formula  space group  method  result
W2Co3Al  Cmmm  DFT-r2SCAN  longest Al bond length in the first coordination shell 2.705 Å
Cu2Ti  Cmcm  vdW-DF-cx  average DOS within approximately ±0.4 eV of the Fermi level 0.611 states/eV per atom